{"formula": "cubic Zn5Pb3Si4 (zinc lead silicide)", "sg": "P-43m, No. 215", "xc": "TM", "remark": "doubtful: the cell and its end members may not have kept one structure", "formation energy referenced to the Fm-3m phases of Zn2Si and Pb2Si [meV per atom]": 165.5}
{"formula": "cubic ZnPbSi (zinc lead silicide)", "sg": "F-43m, No. 216", "xc": "TM", "formation energy referenced to the Fm-3m phases of Zn2Si and Pb2Si [meV per atom]": 184.6}
{"formula": "ZnPb3Si2", "sg": "Pn-3m", "xc": "GGA-PBEsol", "remark": "doubtful: the cell and its end members may not have kept one structure", "formation energy referenced to the Fm-3m phases of Zn2Si and Pb2Si [meV per atom]": 135.8}